First-principles data

Q: What does PBEsol give for the (110) surface of L10 FePt (P4/mmm) (5.7 Å film) (remark: doubtful)?
A: The spin polarization ratio near the Fermi energy is -49.15 %.

Q: What does SevenNet-l3i5 (machine-learned potential) give for a neutral oxygen-site vacancy (V_O) (next to 1 Cd and 3 Mg) in MgCd₂ZnO₄ (#156) (32-atom supercell, elemental reference states)?
A: The E_form is 4.74 eV.

Task: estimate the PBE result for Mo₂N (#194).
Answer: DOS near E_F (about ±0.4 eV) 0.715 states/eV per atom

Q: What does r²SCAN give for a neutral gallium-site vacancy (V_Ga) in InGaAl₂N₄ (#25) (32 atoms/cell)?
A: The total magnetic moment per cell is 3 μB and the largest local spin magnetic moment μ_spin is 0.551 μB.

Q: What does r2SCAN+SOC give for the (100) facet of LaAgAl₃ (#107) (13.1-Å-thick slab) (remark: doubtful: it includes the strain energy of another functional's geometry)?
A: The E_surf is 1.21 J m⁻².

Task: estimate the PET-MAD-S 1.6 (machine-learned potential) result for In2AlGaAs3Sb (Pmm2).
Answer: formation energy per atom -0.38 eV/atom

Q: What does rev-vdW-DF2 give for a two-dimensional crystal of WO₂ (#194) (layer count 1)?
A: The avg. NN distance r_NN is 2.051 Å, the height difference Δz between the highest and lowest atoms is 2.478 Å and the unit-cell edge length a is 2.830 Å.

Q: What does HSE06+D3(BJ) give for the (112̄0) facet of ordered Mg₀.₅Zn₀.₅O (#156) (6.6-Å-thick slab)?
A: The IP is 6.95 eV.

Task: estimate the r²SCAN result for germanium replacing aluminum (Ge_Al) (site 2 of 3) in ZrAl₃ (#12) (site fraction 1/24).
Answer: unit-cell edge length a 5.645 Å, b 5.646 Å, unit-cell parameter c 9.070 Å, average nearest-neighbor distance at the 12-coordinate dopant site 2.941 Å and change in average atomic volume -0.171 %

Task: estimate the PBEsol result for cadmium replacing lithium (Cd_Li) in LiFeP (#129) (25% Cd substitution).
Answer: unit-cell edge length a 3.708 Å

Q: What does PBEsol give for the (11-20) surface of InGaP2 (R-3m) (5.6 Å film)?
A: The avg. NN distance r_NN is 2.535 Å, the vertical distance between the film's topmost and bottommost nuclei is 3.947 Å and the minimum distance between any two atoms is 2.456 Å.

Task: estimate the WC result for BiSbSeTe₂ (#8).
Answer: electron band mass 0.11 mₑ

Q: What does RPBE give for the (112̄0) facet of MgGeN₂ (#156) (6.4-Å-thick slab) (remark: doubtful: it includes the strain energy of another functional's geometry)?
A: The E_surf is 1.00 J m⁻².

Task: estimate the PBE result for sulfur replacing antimony (S_Sb) (site 2 of 2) in Ga₃AsSb₂ (#156) (site fraction 1/8).
Answer: DOS near E_F (about ±0.4 eV) 0.123 states/eV per atom

Q: What does PBEsol give for sulfur replacing nitrogen (S_N) in NbZrN₂ (#187) (site fraction 1/18)?
A: The unit-cell edge length a is 3.065 Å, the unit-cell parameter c is 5.572 Å, the average nearest-neighbor distance at the 6-coordinate dopant site is 2.378 Å and the change in average atomic volume is 2.604 %.

Task: estimate the RPBE result for TiTaRu₂ (#123).
Answer: DOS near E_F (about ±0.2 eV) 0.772 states/eV per atom and average electron speed at the Fermi level 3.306 10⁵ m/s

Task: estimate the PBE result for magnesium replacing zinc (Mg_Zn) in SrZn₂Sb₂ (#164) (site fraction 1/12) (remark: doubtful).
Answer: DOS near E_F (about ±0.4 eV) 0.050 states/eV per atom

Task: estimate the revPBE+SOC result for a thin (101)-oriented layer of AgIn₂ (~9 Å thick).
Answer: theoretical energy band gap 0.00 eV

Task: estimate the HSE06 result for a neutral Te vacancy (6-fold site) in a sheet of Sb2Te3 (under -2% of biaxial strain in its plane, 45-atom cell) (remark: doubtful).
Answer: total magnetic moment per cell 0.000 μB

Task: estimate the PET-OMat-S (machine-learned potential) result for a neutral tin-on-germanium antisite (Sn_Ge) (site 1 of 2) in Sn₃Ge₂SiN₈ (#6) (28-atom supercell, elemental reference states).
Answer: E_form 0.62 eV

Q: What does r²SCAN give for the (110) surface of Sr2SeS (P4/mmm) (15.5 Å film)?
A: The E_surf is 0.42 J m⁻².

Task: estimate the LDA result for Na₃BSeS₂ (#15).
Answer: electron band mass 1.11 mₑ

Q: What does PBE give for the (001) facet of B20 PtAl (7.3-Å-thick slab)?
A: The work function is 4.59 eV.

Q: What does PBE+D3(BJ) give for tellurium replacing selenium (Te_Se) (site 2 of 3) in ordered TiS₀.₅Se₁.₅ (#156) (site fraction 1/12)?
A: The unit-cell edge length a is 3.452 Å, the unit-cell parameter c is 11.73 Å, the average nearest-neighbor distance at the 3-coordinate dopant site is 2.744 Å and the change in average atomic volume is 1.580 %.

Task: estimate the MACE-MPA-0 (machine-learned potential) result for the (100) facet of HInO₂ (#31) (6.6-Å-thick slab).
Answer: E_surf 1.06 J m⁻²

Q: What does r²SCAN give for arsenic replacing selenium (As_Se) (site 2 of 2) in Cd₃S₂Se (#156) (25% As substitution)?
A: The unit-cell edge length a is 4.195 Å, the unit-cell parameter c is 20.88 Å, the average nearest-neighbor distance at the 4-coordinate dopant site is 2.668 Å and the change in average atomic volume is -0.203 %.

Q: What does PET-OMAD-S+D3(BJ) (machine-learned potential) give for Al₃PAsSb (#8)?
A: The volume is 23.1 Å^3/atom.

Task: estimate the PBE result for a thin (101̄0)-oriented layer of Ti₂O (around 10 angstroms thick, outermost titanium swapped out for germanium).
Answer: avg. NN distance r_NN 2.123 Å, height difference Δz between the highest and lowest atoms 9.503 Å and first-neighbor distance from a substitutional site to the film's host atoms 2.521 Å

Q: What does PBEsol give for the (112̄0) facet of ordered Cd₀.₅Hg₀.₅Te (#160) (6.9-Å-thick slab)?
A: The E_surf is 0.24 J m⁻².

Q: What does PET-OMAD-S (machine-learned potential) give for a neutral molybdenum-site vacancy (V_Mo) in ordered W₀.₅Mo₀.₅ (#123) (32-atom supercell at +0.75% equibiaxial strain parallel to (001), W-rich growth conditions)?
A: The E_form is 3.54 eV.

Q: What does optB88-vdW give for the (001) facet of PdSi (#198) (7.3-Å-thick slab)?
A: The DOS near E_F (about ±0.2 eV) is 0.326 states/eV per atom.

Q: What does PET-OMat-S (machine-learned potential) give for a neutral As-on-Pd antisite in BaPd2As2 (P4/mmm) (30-atom cell, from the pure elements) (remark: doubtful: it relaxed to a cell whose proportions differ from the given one's by over 8%)?
A: The E_form is 1.26 eV.